PBEsol gives HgZnSSe in P3m1 (ε_biax = +2% in the (0001) plane) a volume of 24 Å³ per atom.
HSE06 predicts that Pd2Cu3 in C2/m has a lowest optical phonon at the zone centre (negative if imaginary) of 129.0 cm⁻¹.
HSE06 gives Li2ThGeSeS3 in Pm a density of 4.628 g/cm³, a mean distance to the nearest neighbour of 2.581 Å, a lattice constant a of 6.514 Å, a lattice constant b of 4.084 Å, a lattice constant c of 6.910 Å and a β of the conventional cell of 105.5 °.
r²SCAN gives Ni3Sn in I4/mmm (-3% biaxial strain in the (110) plane) (remark: without LO-TO splitting) a highest zone-center phonon frequency of 271 cm⁻¹.
PET-OMat-S (machine-learned potential) gives CrCo8 in I4/mmm a shear modulus (Hill average) of 106.3 GPa, a Young's modulus (Hill average) of 260.1 GPa, an elastic constant C11 of 328.4 GPa, an elastic constant C12 of 27.20 GPa, an elastic constant C13 of 115.3 GPa and an elastic constant C33 of 236.8 GPa.
HSE06 gives KGaSiS4 in I-4 a calculated band gap of 4.3 eV.
r²SCAN gives In3GaP2Sb2 in Cm (remark: without LO-TO splitting) a highest zone-center phonon frequency of 320 cm⁻¹.
HSE06 gives Sr2GaO4 in I4/mmm (on the lattice of Sr2AlO4) (remark: without LO-TO splitting) a highest zone-center phonon frequency of 682 cm⁻¹.
PET-OMat-S (machine-learned potential) gives Y2Sc2InN5 in R3m (remark: without LO-TO splitting) a highest zone-center phonon frequency of 586 cm⁻¹.
LDA predicts that CuAg2Pd in I4/mmm has a calculated band gap of 0.0 eV.
rigid-ion Morse (force field) gives SrCa4O5 in C2/m (-0.8% biaxial strain in the (001) plane) an energy relative to the unstrained cell of 1.187 meV/atom and a mean in-plane stress, positive in tension of -1.706 GPa.
PBEsol gives Zr6CO2 in P-31m (remark: without LO-TO splitting) a highest zone-center phonon frequency of 552 cm⁻¹.
PET-OMAD-S (machine-learned potential) predicts that LaAg2ZnIn in Cmcm (remark: doubtful: it relaxed to a cell whose proportions differ from the given one's by over 8%) has a formation energy of -0.3 eV per atom.
PET-MAD-S 1.6 (machine-learned potential) predicts that SrMg2In2 in I4/mmm (remark: doubtful: it relaxed to a cell whose proportions differ from the given one's by over 8%) has a formation energy of -0.3 eV per atom.
HSE06 gives In6N2PAs3 in P3m1 a calculated band gap of 0.0 eV.
PET-OMat-S (machine-learned potential) predicts that Ti3Cu4 in I4/mmm (ε_biax = +2% in the (001) plane) (remark: without LO-TO splitting) has a highest zone-center phonon frequency of 306 cm⁻¹.
vdW-DF3-opt1 gives ScPS4 (scandium thiophosphate) in P-1 a formation energy of -1.1 eV per atom.
r2SCAN+D3(BJ)-ATM gives Ba3Al2MoO9 in P-3m1 a mean electron effective mass of 1.39 electron masses.
rVV10 gives Sn2BiSbS5 in R3m a shear modulus (Hill average) of 14.79 GPa, a Young's modulus (Hill average) of 39.11 GPa, an elastic constant C11 of 69.56 GPa, an elastic constant C12 of 34.10 GPa, an elastic constant C13 of 25.78 GPa and an elastic constant C33 of 38.82 GPa.
PBEsol gives Fr2MnI2Cl4 in I4/mmm a largest spin moment on one atom of 2.907 μB.
r2SCAN+rVV10 gives HfTiSe3S in C2 a volume of 23 Å³ per atom.
LDA gives TaRuAs in F-43m a lowest optical phonon at the zone centre (negative if imaginary) of 183.8 cm⁻¹ and a birefringence (extraordinary less ordinary index) of 0.000.
r2SCAN+D3(BJ) predicts that H3SBr in R3m (under uniaxial strain of -1.5% in the [1-100] direction) (remark: doubtful: it relaxed to a cell whose proportions differ from the given one's by over 8%) has a volume of 15 Å³ per atom.
HSE06 predicts that Nb8Hf in I4/mmm has a calculated band gap of 0.0 eV.